Formula  Space group  System  Functional  Remark  E_f [eV]
Ta2WRu9 intermetallic  P4/mmm  neutral antisite W on the Ru sublattice (WRu) (site 1 of 4), 48-atom simulation cell, with respect to the elemental phases  r2SCAN  -  0.7
ordered ZnIn1.5Al0.5O4  R-3m  neutral antisite Al on the Zn sublattice (AlZn), 28-atom simulation cell, with respect to the elemental phases  PBEsol  -  -1.8
La2Cu2Ga intermetallic  C2/m  neutral antisite Ga on the Cu sublattice (GaCu), 35-atom simulation cell, with respect to the elemental phases  r2SCAN  -  -0.7
Pd4Zn2GaSn intermetallic  P4/mmm  neutral antisite Pd on the Zn sublattice (PdZn) (14-fold site), 32-atom simulation cell, with respect to the elemental phases  r2SCAN  -  -0.5
titanium tantalum tungsten carbide Ti3TaWC5  R3m  neutral missing Ta atom (VTa), 40-atom simulation cell, with respect to the elemental phases  PBEsol  doubtful: the cell's symmetry or starting geometry may have kept it from a lower structure  6.8
ZrFe4Al8 intermetallic  I4/mmm  neutral missing Al atom (VAl) (14-fold site), 26-atom simulation cell, with respect to the elemental phases  PBEsol  -  2.6
Ta3W2 intermetallic  I4/mmm  neutral antisite Ta on the W sublattice (TaW), 25-atom host supercell, W-rich regime  PBEsol  -  0.4
Nb2Pt9Au  P4/mmm  neutral Pt-on-Nb antisite, 24-atom cell, from the pure elements  TM  doubtful: it includes the strain energy of another functional's geometry  3.2
strontium zinc fluoride SrZn2F6  C2/m  neutral interstitial Cu (Cu_i), 36-atom simulation cell, with respect to the elemental phases  PBEsol  -  3.8
HfPd5Cu2 intermetallic  C2/m  neutral missing Pd atom (VPd) (next to 4 Hf and 8 Pd), 32-atom simulation cell, with respect to the elemental phases  SevenNet-0 (machine-learned potential)  -  1.3
yttrium tin telluride Y5SnTe4  I4/m  neutral antisite Y on the Te sublattice (YTe), 30-atom simulation cell, with respect to the elemental phases  PET-OMAD-S (machine-learned potential)  -  5.4
Au4Ag3Al intermetallic  P4/mmm  neutral missing Ag atom (VAg) (site 1 of 2), 32-atom simulation cell, with respect to the elemental phases  r2SCAN+D3(BJ)  doubtful: it includes the strain energy of another functional's geometry  1.1
potassium silver oxide KAgO2  Pmmm  neutral missing O atom (VO), 32-atom simulation cell, with respect to the elemental phases  r2SCAN+D3(BJ)-ATM  -  1.7
lanthanum palladium aluminum silicide LaPd2Al4Si  P4/nmm  neutral missing Si atom (VSi), 32-atom simulation cell, with respect to the elemental phases  r2SCAN  -  2.4
ordered Y3Sc0.5Ga0.5N4  P2/m  neutral missing N atom (VN) (site 1 of 4), 32-atom simulation cell, with respect to the elemental phases  LDA  doubtful: it includes the strain energy of another functional's geometry  3.0
zirconium germanide ZrGe  Cmcm  neutral missing Zr atom (VZr), 24-atom host supercell, Zr-rich regime  PBEsol  -  2.9